First-principles data

formula & case & method & remark & N$_{contacts}$/A for Ba(film)–Rh(electrode) [per nm²] & shortest contact distance between film Ba and electrode Rh atoms [Å] & average Ba–Rh contact length (Ba in the film, Rh in the electrode) [Å] \\
\hline
shorted BaTiO$_{3}$-based FeCAP (P4mm phase, (001) orientation) with Rh(001) electrodes & 16 cation planes thick, ending in TiO2 below and BaO above, fcc Rh strained to fit the film, abrupt single-domain model, polarized toward the top interface, reached by spontaneous reversal from the opposite polarity, at the interface that the polarization points toward & r²SCAN+rVV10 & not checked against measurements & 31.8 & 3.15 & 3.96 \\